Simulation summary

Vac_Se^{×} (site 3 of 4) in Al2Se3 (space group #146) (40-atom cell) was studied in PBEsol, where its average outward displacement of the defect's nearest neighbors equals -0.280 angstrom and its maximum atomic displacement in the host lattice equals 0.298 angstrom.
GeSiTa(001) (space group #5) (13.3 Å film) was studied in PBE, where its N(E) within ~0.2 eV of EF equals 0.534 states/eV per atom.
Within PBE, the (110) face of osbornite (NTi) (9.0 Å film) is found to have an average distance from each atom to its closest neighbor of 2.049 angstrom, a film thickness t from the outermost nuclear positions of 7.442 angstrom and a shortest nearest-neighbor distance of 1.992 angstrom.
P substituting for Ge (next to 4 Si) in Sn2Si3Ge5 (space group Imm2) (4% P) was studied in PBE, where its lattice parameter along the a axis equals 4.119 angstrom, its b lattice parameter equals 20.75 angstrom, its c-axis lattice parameter equals 5.841 angstrom, its avg. dopant–NN distance (4 neighbors) equals 2.418 angstrom and its ΔV/V (per-atom volumes) equals 0.242 %.